crystal  symmetry  system  functional  calculated HOMO-LUMO gap [eV]
rock-salt YN  Fm-3m  La substituting for Y, 1 in 27  LDA  0.053